- Rb2MgCdAs2 [P-4m2]: BEEF-vdW average volume per atom 30.7 Å3/atom